Calculated properties

Compound	Symmetry	Case	Functional	Remark	Equilibrium activation energy of diffusion by Nb vacancies, from its most stable site (Nb-rich) [eV]	Equilibrium activation energy of diffusion by Nb vacancies, from its most stable site (N-rich) [eV]
Nb$_4$N$_3$	I4/mmm, No. 139	Sc impurity, rich limits from the elemental reference phases or the onset of spontaneous vacancy formation, neglecting secondary compound phases	optB86b-vdW on r2SCAN geometries	the same calculation in r2SCAN missed its lab check	5.70	3.69